DFT-r2SCAN predicts that LaIrPt in Imma has a stiffness matrix element C11 of 269 GPa, a stiffness matrix element C12 of 62.2 GPa, a stiffness matrix element C13 of 176 GPa, a stiffness matrix element C22 of 148 GPa, a stiffness matrix element C23 of 65.1 GPa and a stiffness matrix element C33 of 250 GPa.